Computed values

Task: estimate the GAM result for ordered GaAs$_{0.4}$Sb$_{0.6}$ (I$\bar{4}$m2) (uniaxial [110] strain of +2.4%).
Answer: energy difference ΔE with respect to the unstrained lattice 2.770 meV atom⁻¹ and σ (uniaxial, tension positive) 1.442 GPa

Task: estimate the SevenNet-0 (machine-learned potential) result for ZnInAsSe (R3m) ((0001) in-plane biaxial strain of +3%).
Answer: energy difference ΔE with respect to the unstrained lattice 11.81 meV atom⁻¹ and average in-plane stress (σ$_{xx}$ + σ$_{yy}$)/2 (tensile > 0) 2.199 GPa

Task: estimate the PET-OMat-S (machine-learned potential) result for Au (Fm-3m) (+1.2% uniaxial strain along [110]).
Answer: energy difference ΔE with respect to the unstrained lattice -0.099 meV atom⁻¹ and σ (uniaxial, tension positive) 0.007 GPa

Task: estimate the optPBE-vdW result for KNbS$_{3}$ (Amm2) (uniaxial [001] strain of -2.4%) (remark: doubtful: it relaxed to a cell whose proportions differ from the given one's by over 8%).
Answer: energy difference ΔE with respect to the unstrained lattice 0.635 meV atom⁻¹ and σ (uniaxial, tension positive) -0.235 GPa

Q: What does MACE-MPA-0 (machine-learned potential) give for Cu$_{2}$CdGeS$_{2}$Te$_{2}$ (Ama2) ((100) in-plane biaxial strain of +1.6%)?
A: The energy difference ΔE with respect to the unstrained lattice is 3.157 meV atom⁻¹ and the average in-plane stress (σ$_{xx}$ + σ$_{yy}$)/2 (tensile > 0) is 1.267 GPa.

Task: estimate the PBEsol result for K$_{2}$CdSiTe$_{4}$ (I$\bar{4}$2m) ((110) in-plane biaxial strain of +3%).
Answer: energy difference ΔE with respect to the unstrained lattice 7.395 meV atom⁻¹ and average in-plane stress (σ$_{xx}$ + σ$_{yy}$)/2 (tensile > 0) 1.179 GPa

Task: estimate the AM05 result for sodium aurate (NaAuO$_{2}$) (Cmcm) (uniaxial [010] strain of +2%).
Answer: energy difference ΔE with respect to the unstrained lattice 1.925 meV atom⁻¹ and σ (uniaxial, tension positive) 1.915 GPa

Task: estimate the Tersoff (force field) result for GeSi5 (P-3m1) (-2% uniaxial strain along [0001]).
Answer: energy difference ΔE with respect to the unstrained lattice 4.255 meV atom⁻¹ and σ (uniaxial, tension positive) -3.327 GPa